Simulation summary

compound  symmetry  system  theory  result
Al₆N₅As  #8  -  r2SCAN meta-GGA  mean distance from the Al site to its first shell of neighbours 1.939 Å
K₂BiSbF₁₂  #65  uniaxial [100] strain of +3%  DFT (PBEsol)  calculated smallest direct gap 3.227 eV
InGaAlP₃  #156  -  PET-OMat-S (machine-learned potential)  volume 22.6 Å³ per atom
Li₄TaCo₃O₈  #166  -  DFT (PBEsol)  density 5.937 g/cm³; mean distance to the nearest neighbour 2.026 Å; lattice constant a 5.824 Å; lattice constant c 14.67 Å; mean distance from the Ta site to its 6 nearest neighbours 2.007 Å